First-principles data

Q: What does r²SCAN with HSE06 band edges give for fluorine replacing sulfur in Zn4Se3S [P-43m]?
A: The trap level Et − Ev (+/-) is 2.10 eV and the trap depth Ec − Et (+/-) is 0.49 eV.

Q: What does r²SCAN give for the complex formed by indium replacing hafnium and calcium replacing hafnium in m-hafnium oxide (remark: the host may rearrange around Ca_Hf–In_Hf(-1))?
A: The trap level Et − Ev (-/3-) is 0.83 eV.

Task: estimate the PBE0 result for the complex formed by fluorine replacing oxygen and chlorine replacing oxygen in baddeleyite (zirconia).
Answer: trap level Et − Ev (4+/2+) 0.70 eV, trap level Et − Ev (2+/+) 5.10 eV, trap level Et − Ev (+/0) 5.30 eV and trap level Et − Ev (0/2-) 5.56 eV

Q: What does HSE06 give for the complex formed by magnesium replacing silicon and carbon replacing nitrogen in β-silicon nitride (remark: C_N–Mg_Si(+3) can rearrange into a lower defect; C_N–Mg_Si can rearrange into a lower defect)?
A: The trap level Et − Ev (3+/2+) is 0.05 eV and the trap depth Ec − Et (3+/2+) is 5.73 eV.

Q: What does HSE06 give for a nitrogen monovacancy in WMg3N4 [Pmn21] (site at 0 0.14 0.6, multiplicity 2, Wyckoff letter a) (remark: further charges may be stable)?
A: The trap level Et − Ev (2+/+) is 0.57 eV, the trap depth Ec − Et (2+/+) is 4.26 eV, the trap level Et − Ev (+/0) is 3.24 eV, the trap depth Ec − Et (+/0) is 1.59 eV, the trap level Et − Ev (0/-) is 3.85 eV and the trap depth Ec − Et (0/-) is 0.97 eV.

Q: What does r²SCAN+rVV10 with HSE06 band edges give for nitrogen replacing tellurium in Sc2GeTe4 [C2/m] (on the 4i (0.12, 0, 0.46) site)?
A: The trap level Et − Ev (0/-) is 0.00 eV and the trap depth Ec − Et (0/-) is 0.80 eV.

Task: estimate the HSE06 result for a silver self-interstitial in silver(III) oxide (Ag2O3) [Fdd2].
Answer: trap level Et − Ev (2+/+) 1.06 eV and trap depth Ec − Et (2+/+) 0.69 eV

Task: estimate the DD-RSH-CAM result for a selenium monovacancy in Al2GeSe [I-42d] (remark: further charges may be stable).
Answer: trap level Et − Ev (2+/0) 0.77 eV, trap depth Ec − Et (2+/0) 1.12 eV, trap level Et − Ev (0/2-) 1.43 eV and trap depth Ec − Et (0/2-) 0.46 eV